Calculations on nitrogen at the oxygen position in bixbyite In2O3 (+3 charge state, S = 1, near-C1 symmetry) with DFT-HSE06 yield a total indium spin population of 0.05 electrons, a total nitrogen spin population of 1.23 electrons and a total oxygen spin population of 0.73 electrons. With PBEsol on HSE06 geometries, we obtain for interstitial P in zinc-blende InP [F-43m] (charge +2, spin 1/2, about C3v symmetry) (remark: this charge is never the stable one) a total indium spin population of 0.17 electrons and a total phosphorus spin population of 0.83 electrons.